DFT results

Calculations on interstitial O in monoclinic HfO2 [P21/c] (net spin 1 μB at charge +1 and 0 μB at charge 0) with HSE06 yield a transition level above valence band (+1/0) of 0.93 eV and a transition level below conduction band (+1/0) of 4.79 eV.

Calculations on interstitial N in beta-Si3N4 [P63/m] (net spin 1 μB at charge 0 and 0 μB at charge -1, in a metastable form at charge -1) with r2SCAN (remark: this method missed its lab check) yield a transition level above valence band (0/-1) of 2.23 eV and a transition level below conduction band (0/-1) of 2.76 eV.

Calculations on the in-plane V_Se–V_Se complex in freestanding single-layer 2H-WSe2 with HSE06 (remark: such values missed their lab check) yield a transition level above valence band (0/-1) of 1.54 eV, a transition level below conduction band (0/-1) of 0.53 eV, a transition level relative to the vacuum level (0/-1) of -3.93 eV, a transition level above valence band (-1/-2) of 2.33 eV, a transition level below conduction band (-1/-2) of -0.25 eV and a transition level relative to the vacuum level (-1/-2) of -3.15 eV.

With HISS, we obtain for a Cl_Si center in silicon-I (net spin 0 μB at charge +1 and 1 μB at charge 0) (remark: the spin is unsure; may be a broken-symmetry spin state; this method missed its lab check) a transition level above valence band (+1/0) of 0.92 eV and a transition level below conduction band (+1/0) of 0.50 eV.

With DD-RSH-CAM, we obtain for a Na_C center in 4H-silicon carbide [P63mc, No. 186] (on the 2b site with 4 Si neighbours at a mean 1.88 Å) a transition level above valence band (+3/+2) of 1.27 eV, a transition level below conduction band (+3/+2) of 2.06 eV, a transition level above valence band (+2/+1) of 1.72 eV and a transition level below conduction band (+2/+1) of 1.62 eV.

Calculations on interstitial C in monoclinic ZrO2 [P21/c] with HSE06 (remark: a lower state may be missing; the host's gap may be too narrow; this method missed its lab check) yield a transition level above valence band (+4/+2) of 2.44 eV, a transition level below conduction band (+4/+2) of 2.83 eV, a transition level above valence band (+2/0) of 3.68 eV and a transition level below conduction band (+2/0) of 1.58 eV.

With HSE06, we obtain for a Si_i center in 2H-molybdenum disulfide (remark: a lower state may be missing; this method missed its lab check) a transition level above valence band (+2/+1) of 0.82 eV, a transition level below conduction band (+2/+1) of 0.63 eV, a transition level above valence band (+1/-2) of 1.03 eV and a transition level below conduction band (+1/-2) of 0.41 eV.

Calculations on a V_Ga center in beta-gallium oxide [C2/m, No. 12] (on the Ga site with 4 O neighbours at a mean 1.84 Å, net spin 2 μB at charge +1 and 1 μB at charge 0) with HISS (remark: the same atoms are lower as another defect; one charge is never the lowest (negative U); this method missed its lab check) yield a transition level above valence band (+1/0) of 2.38 eV and a transition level below conduction band (+1/0) of 3.01 eV.